DFT results

We ran BEEF-vdW on a bismuth substitutional on niobium (site 2 of 2) in monoclinic Nb$_6$C$_5$ (1 in 18) (remark: doubtful: it includes the strain energy of another functional's geometry) and found that its substitutional energy is 6.74 eV.
We ran r²SCAN on Cd$_2$SnSe$_4$ [No. 121] and found that its lattice parameter a is 6.105 Å and its c-axis lattice parameter is 11.27 Å.
When an oxygen substitutional on chlorine in TlCoBiCl$_6$ [No. 149] (1 in 18) is calculated with HISS, the computed width of the largest electronic gap close to E$_F$ is 2.887 eV, the computed highest occupied to lowest unoccupied eigenvalue gap is 2.887 eV, the total spin magnetic moment of the cell is 10 μ_B and the largest local magnetic moment (spin contribution) is 2.938 μ_B.
When the (11-20) face of InAl$_2$B$_2$As$_5$ [No. 160] (7.6 Å film) is calculated with HSE, the ionization potential (IP) is 5.51 eV.
When Zr$_2$PbC [No. 194] is calculated with r²SCAN, the ΔH$_f$ is -0.83 eV/atom.
We ran HSE on a neutral vacant potassium site (6-fold site) in K$_2$N$_2$O$_5$ [No. 1] (54-atom cell, from the pure elements) (remark: doubtful: it includes the strain energy of another functional's geometry) and found that its formation energy E$_f$ is 4.70 eV.
When Y$_3$LuN$_2$Bi$_2$ [No. 74] is calculated with r²SCAN, the mass per unit volume is 7.979 g/cm3, the mean nearest-neighbor separation is 2.484 Å, the lattice parameter a is 6.407 Å, the length of lattice vector b is 6.407 Å, the c-axis lattice parameter is 18.00 Å and the mean nearest-neighbour distance of Y is 2.315 Å.
When LaYbSe$_2$S [No. 36] is calculated with GGA-PBEsol, the mean atomic volume is 24.9 Å³ per atom.
We ran GGA-PBEsol on a thin (100)-oriented layer of CaBi$_2$F$_8$ (about 8 Å thick (on the ordered crystal's own axes)) and found that its electron affinity χ is 3.99 eV.
When the (001) surface of CaMgIn [Pnma] (4.4 Å film) is calculated with HSE (remark: doubtful: it includes the strain energy of another functional's geometry), the surface formation energy is 0.74 J/m².
When IrNi$_3$ [No. 123] is calculated with PET-OMat-S (machine-learned potential), the ΔH$_f$ is 0.05 eV/atom.
When Si substituting for Ga in MnPdNiGa [I-4m2] (20% Si) is calculated with OFR2, the density of states within about 0.4 eV of the Fermi energy is 0.475 states/eV per atom, the electron spin polarization in an energy window around E$_F$ is -13.28 %, the total spin magnetic moment of the cell is 21.5 μ_B and the largest local magnetic moment (spin contribution) is 3.696 μ_B.
We ran r²SCAN+SOC on a copper substitutional on molybdenum in MoP [No. 156] (1 in 18) (remark: doubtful: it includes the strain energy of another functional's geometry) and found that its substitutional energy is 2.47 eV.
When Ru5Ir6Co [Immm] is calculated with GGA-PBEsol, the density of states within about 0.4 eV of the Fermi energy is 1.002 states/eV per atom, the electron spin polarization in an energy window around E$_F$ is -1.15 %, the G$_H$ is 234.9 GPa, the Hill Young's modulus E$_H$ is 575.8 GPa, the largest local magnetic moment (spin contribution) is 0.473 μ_B and the Poisson's ratio from the Hill-averaged bulk and shear moduli is 0.226.
When neutral interstitial carbon in Zr$_2$NbPt$_9$ [No. 123] (24-atom cell, from the pure elements) is calculated with GGA-PBEsol, the formation energy E$_f$ is 2.43 eV.
We ran GGA-PBEsol on Hg$_4$SiGe$_3$S$_4$ [No. 8] (remark: doubtful) and found that its lattice parameter a is 10.54 Å.
We ran r²SCAN on a carbon substitutional on nitrogen (next to 3 Al and 1 Mo) in MoAlN$_2$ [No. 156] (5.56% C) (remark: doubtful: the cells may differ in a second way, such as a distortion that only some of them made, so their differences needn't come from the stated change) and found that its density of states within about 0.4 eV of the Fermi energy is 0.293 states/eV per atom.
We ran GGA-PBEsol on a neutral vacant tellurium site (site 2 of 2) in Mn$_2$TiCrTe$_6$ [No. 146] (30-atom cell) and found that its density of states within about 0.4 eV of the Fermi energy is 0.674 states/eV per atom, its electron spin polarization in an energy window around E$_F$ is 5.78 %, its total spin magnetic moment of the cell is 7.509 μ_B and its largest local magnetic moment (spin contribution) is 3.597 μ_B.
We ran HISS on a neutral tellurium-on-platinum antisite defect in a sheet of PtTeCl$_2$ (32-atom cell) and found that its electron affinity χ is 5.13 eV.
When a neutral vacant copper site in RhCuZn$_6$ [No. 25] (32-atom cell) is calculated with r²SCAN, the average outward displacement of the defect's nearest neighbors is -0.017 Å and the maximum host-atom displacement Δr$_{max}$ is 0.097 Å.
We ran r²SCAN on the (11-20) face of In$_2$Al$_2$P$_3$As [No. 156] (8.1 Å film) and found that its surface formation energy is 0.70 J/m².
When the (100) surface of Co2PtNi [I4/mmm] (3.6 Å film) is calculated with HSE (remark: doubtful: the cells may be in different spin or electronic states, so their differences needn't come from the stated change), the density of states within about 0.2 eV of the Fermi energy is 0.307 states/eV per atom, the electron spin polarization in an energy window around E$_F$ is -4.55 % and the largest local magnetic moment (spin contribution) is 2.442 μ_B.
We ran r²SCAN+rVV10 on the (001) face of CrBr$_2$ [No. 136] (3.7 Å film) and found that its largest local magnetic moment (spin contribution) is 3.688 μ_B.
When a neutral vacant niobium site (site 2 of 2) in Hf$_2$TaNb$_3$C$_6$ [No. 164] (48-atom cell) is calculated with vdW-DF3-opt2, the density of states within about 0.4 eV of the Fermi energy is 0.291 states/eV per atom.